At the PW6B95-D3(BJ)//ωB97X-D3(BJ) level, the gas-phase formation of MoClI3 and Al(CH3)2I from MoI4 and Al(CH3)2Cl via ligand exchange (remark: not checked against measurements) shows a reaction enthalpy at 298 K of 24.4 kJ/mol.
At the ωB97M-V//PBE0-D3(BJ) level, the gas-phase reaction Al(N(CH3)2)2(MeCp) → Al(N(CH3)2)(MeCp) + N(CH3)2 (remark: not checked against measurements) shows a reaction enthalpy at 298 K of 364.1 kJ/mol.
At the CCSD(T)//ωB97X-D3(BJ) level, the insertion AlF3(g) + SiF2(g) → Al(SiF3)F2(g) shows a reaction enthalpy at 298 K of -106.6 kJ/mol.
At the CCSD(T)//PBE0-D3(BJ) level, the gas-phase reaction Y(OtBu)3 → Y(OH)(OtBu)2 + Me2C=CH2 (remark: not checked against measurements) shows a reaction enthalpy at 298 K of 66.7 kJ/mol.
According to r²SCAN-D4//ωB97X-D3(BJ), the gas-phase ligand exchange MoH2Cp2 + Al(CH3)3 → MoH2(CH3)Cp + Al(CH3)2Cp (remark: not checked against measurements) has a reaction enthalpy at 298 K of 230.1 kJ/mol.
At the PBE0-D3(BJ) level, the gas-phase reaction ZnMe(OtBu) → ZnMe(OH) + Me2C=CH2 (remark: not checked against measurements) shows a reaction enthalpy at 298 K of 61.2 kJ/mol and a reaction entropy at 298 K and 1 bar of 174 J/(mol K).
According to ωB97M-V//ωB97X-D3(BJ), the gas-phase reaction Hf(CH3O)3Cp + SiH3OH → Hf(OSiH3)(CH3O)2Cp + CH3OH (second reactant: a molecular model of a lone silanol, in its smallest model; surface modeled: silica) (remark: not checked against measurements) has a reaction enthalpy at 298 K of -25.2 kJ/mol, a Gibbs energy of reaction at 100 °C and 1 bar of -22.2 kJ/mol, a Gibbs energy of reaction at 200 °C and 1 bar of -21.2 kJ/mol, a Gibbs energy of reaction at 300 °C and 1 bar of -20.2 kJ/mol and a Gibbs energy of reaction at 400 °C and 1 bar of -19.1 kJ/mol.
According to ωB97M-V//PBE0-D3(BJ), the gas-phase reaction Al(C2H5)I2 → Al(C2H5)I + I (remark: not checked against measurements) has a reaction enthalpy at 298 K of 337.2 kJ/mol.
According to PBE0-D3(BJ), the gas-phase reaction Cu(hfac)2 + H2 → CuH(hfac) + Hhfac (hfac: hexafluoroacetylacetonato) (remark: not checked against measurements) has a reaction enthalpy at 298 K of 145.6 kJ/mol and a reaction entropy at 298 K and 1 bar of 93 J/(mol K).
At the PBE0-D3(BJ) level, the gas-phase reaction Al(NEt2)3 + HF → AlF(NEt2)2 + HNEt2 (remark: not checked against measurements) shows a reaction enthalpy at 298 K of -103.0 kJ/mol and a reaction entropy at 298 K and 1 bar of 47 J/(mol K).
According to PBE0-D3(BJ)//ωB97X-D3(BJ), the gas-phase oxidative addition Rh(hfac)(CO)2 + SiH4 → RhH(SiH3)(hfac)(CO)2 (hfac: hexafluoroacetylacetonate) (remark: the same calculation in ωB97M-V missed its lab check on transition metals' reaction enthalpies) has a reaction enthalpy at 298 K of -0.1 kJ/mol.
At the ωB97M-V//ωB97X-D3(BJ) level, the gas-phase formation of SnHCl3 and SiHCl3 from SnCl4 and SiH2Cl2 via ligand exchange (remark: not checked against measurements) shows a reaction enthalpy at 298 K of -27.3 kJ/mol, a Gibbs energy of reaction at 100 °C and 1 bar of -30.3 kJ/mol, a Gibbs energy of reaction at 200 °C and 1 bar of -31.5 kJ/mol, a Gibbs energy of reaction at 300 °C and 1 bar of -32.7 kJ/mol and a Gibbs energy of reaction at 400 °C and 1 bar of -34.1 kJ/mol.
According to PBE0-D3(BJ)//ωB97X-D3(BJ), the silylation channel of the gas-phase NbF5 + SiHCl3 reaction leading to Nb(SiCl3)F4 + HF (remark: not checked against measurements) has a reaction enthalpy at 298 K of 147.7 kJ/mol.
At the ωB97M(2)//PBE0-D3(BJ) level, the gas-phase reaction SiMe3(NEt2) → SiHMe3 + EtN=CHMe (remark: not checked against measurements) shows a reaction enthalpy at 298 K of 126.8 kJ/mol.
According to PBE0-D3(BJ), the gas-phase reaction SiMe(NMe2)3 → SiHMe(NMe2)2 + MeN=CH2 (remark: not checked against measurements) has a reaction enthalpy at 298 K of 170.2 kJ/mol and a reaction entropy at 298 K and 1 bar of 184 J/(mol K).
At the PBE0-D3(BJ)//ωB97X-D3(BJ) level, the gas-phase silylation Ni(CH2CHCH2)Cp + Si2H6 → Ni(SiH3)Cp + SiH3CH2CHCH2 (remark: not checked against measurements) shows a reaction enthalpy at 298 K of 64.4 kJ/mol.
According to PBE0-D3(BJ), the gas-phase reaction CH3N(CH3)CHCH2 → CH3N(CH2)CHCH2 + H (remark: not checked against measurements) has a reaction enthalpy at 298 K of 361.3 kJ/mol and a reaction entropy at 298 K and 1 bar of 117 J/(mol K).
According to r²SCAN-D4//PBE0-D3(BJ), the gas-phase reaction Ir(MeCp)(CO)2 + H2 → IrH(CO)2 + MeCpH (remark: not checked against measurements) has a reaction enthalpy at 298 K of 201.2 kJ/mol.
According to r²SCAN-D4//PBE0-D3(BJ), the gas-phase reaction Zr(NMe2)4 + NH3 → Zr(NH2)(NMe2)3 + HNMe2 (remark: not checked against measurements) has a reaction enthalpy at 298 K of 8.5 kJ/mol.
At the ωB97M(2)//PBE0-D3(BJ) level, the gas-phase reaction SiPh(OMe)3 + H2O → Si(OH)(OMe)3 + C6H6 (remark: not checked against measurements) shows a reaction enthalpy at 298 K of -101.8 kJ/mol.
At the RPBE//PBE0-D3(BJ) level, the gas-phase reaction Al(CH3CH(CH2)CH3)2(MeCp) → Al(CH3CH(CH2)CH3)(CH3CHCH2)(MeCp) + CH3 (remark: not checked against measurements) shows a reaction enthalpy at 298 K of 277.1 kJ/mol.
According to CCSD(T)//ωB97X-D3(BJ), the abstraction reaction GeCl2 + H → GeCl + HCl in the gas phase has a reaction enthalpy at 298 K of -29.6 kJ/mol.
According to r²SCAN-D4//ωB97X-D3(BJ), the gas-phase abstraction Cu(acac)2 + OH → Cu(CH3C(O)CHC(CH2)O)(acac) + H2O (acac: acetylacetonate) (remark: the same calculation in ωB97M-V missed its lab check on transition metals' reaction enthalpies) has a reaction enthalpy at 298 K of -106.0 kJ/mol.
According to ωB97M-V//ωB97X-D3(BJ), the gas-phase protolysis Rh(acac)(cod) + HI → Rh(cod)I + Hacac (Hacac: acetylacetone (enol), acac: acetylacetonate, cod: 1,5-cyclooctadiene) (remark: this method missed its lab check on transition metals' reaction enthalpies) has a reaction enthalpy at 298 K of 28.2 kJ/mol, a Gibbs energy of reaction at 100 °C and 1 bar of 7.8 kJ/mol, a Gibbs energy of reaction at 200 °C and 1 bar of 2.3 kJ/mol, a Gibbs energy of reaction at 300 °C and 1 bar of -3.1 kJ/mol and a Gibbs energy of reaction at 400 °C and 1 bar of -8.3 kJ/mol.
At the ωB97M(2)//PBE0-D3(BJ) level, the gas-phase reaction SbH2(NH2) → SbH + NH3 (remark: not checked against measurements) shows a reaction enthalpy at 298 K of 70.1 kJ/mol.
According to rev-vdW-DF2//PBE0-D3(BJ), the gas-phase reaction Al(C2H5)2(EtCp) → Al(cyclo[C(CH2CH2)CHCHCHCH])(C2H5) + C2H6 (remark: not checked against measurements) has a reaction enthalpy at 298 K of 46.5 kJ/mol.
According to r²SCAN-D4//ωB97X-D3(BJ), the gas-phase insertion SiCl(CH3)3 + SiCl2 → CH3Si(CH3)2SiCl3 has a reaction enthalpy at 298 K of -145.7 kJ/mol.
According to ωB97M(2)//PBE0-D3(BJ), the gas-phase reaction ZnH(iPr) → Zn + C3H8 (remark: not checked against measurements) has a reaction enthalpy at 298 K of -52.4 kJ/mol.
At the PBE0-D3(BJ) level, the gas-phase reaction Si(NMe2)3(OtBu) → Si(NMe2)3(OH) + Me2C=CH2 (remark: not checked against measurements) shows a reaction enthalpy at 298 K of 65.7 kJ/mol and a reaction entropy at 298 K and 1 bar of 201 J/(mol K).
At the ωB97M(2)//PBE0-D3(BJ) level, the gas-phase reaction Al(iPr-amd)(CH3)2 → Al(CH3)2 + iPr-amd (iPr-amd: N,N'-diisopropylacetamidinate) (remark: not checked against measurements) shows a reaction enthalpy at 298 K of 514.2 kJ/mol.
According to ωB97M(2)//PBE0-D3(BJ), the gas-phase reaction SiHF3 → SiF2 + HF (remark: not checked against measurements) has a reaction enthalpy at 298 K of 281.7 kJ/mol.
At the CCSD(T)//ωB97X-D3(BJ) level, the protonolysis reaction CuI(g) + HCOOH(g) → Cu(HCOO)(g) + HI(g) (remark: the same calculation in ωB97M-V missed its lab check on transition metals' reaction enthalpies) shows a reaction enthalpy at 298 K of 77.8 kJ/mol.